| formula | symmetry | case | method | σ_ideal (tension ∥ c) [GPa] | tensile strain at maximum stress [%] |
|---|---|---|---|---|---|
| NTa | #156 | along: 0 0 1 | DFT-r2SCAN | 103.8 | 22 |